Calculated properties

B2 CaCd; PBEsol; computed energy gap: 0.0 eV